LAK on r2SCAN geometries run on amorphous Ga-Zn oxide (Ga:Zn = 1:5), H atom (of a hydroxyl; nearest O at 0.971 and 1.92 Å; its O has Zn at 1.97 Å (which has 4 O), Zn at 1.98 Å (4 O), Zn at 2.46 Å (5 O)) at interstitial H (charge +1; as a hydroxyl; nearest metals Zn at 2.3 Å, Zn at 2.3 Å, Zn at 2.5 Å, Zn at 2.6 Å and Zn at 2.6 Å) (remark: such values missed their lab check, which had only other elements; a learned potential made the glass) finished: quadrupole coupling C_Q of ²H = 0.274 MHz, field-gradient asymmetry η = 0.06